First-principles data

low-density a-SiO2, reaction Si-O + HCl → Si-Cl + H-O of one molecule with one Si-O bond, at the bond site of the lowest-energy saddle point identified
functional: PBE0-D3(BJ) on r2SCAN+rVV10 geometries
remark: barely checked against measurements; the glass is a bond-switching model; probably about 0.2 eV too low, to judge by coupled cluster on molecules; the attacked bond doesn't fully break
Ea (from the molecule's lowest state next to the bond): 0.99 eV

Si0.5Ge0.5(100)-(2×1):H (one H per dimer atom), etch step (*Ge)2(*SiH)Ge• + F2(g) → (*Ge)2(*SiH)GeF + F(g) (the dangling bond taking F from F2), simulation cell of 1.22 nm²
functional: r2SCAN+rVV10
remark: this method missed its lab check on barriers; no saddle was found; one random arrangement of the alloy; semilocal DFT tends to lower or remove radicals' barriers
activation energy barrier with the start of the path taken as zero: 0.00 eV